* free pair of neutral palladium and lead atoms, collision treated classically, repulsive wall only, lowest state found, as a function of relative translational energy: scalar-relativistic LDA (remark: not checked against measurements) momentum-transfer cross section (at 100 eV) 5.69 Å², momentum-transfer cross section (at 300 eV) 3.76 Å², momentum-transfer cross section (at 1000 eV) 2.17 Å², momentum-transfer cross section (at 3000 eV) 1.22 Å²